First-principles data

Within HSE06, a Sr<sub>Ge</sub> center in alpha-germanium monotelluride is found to have a nearest-neighbour Sr–Te distance, charge state 0 of 3.16 Å and a strontium displacement from the lattice site in the 0 charge state of 0.24 Å.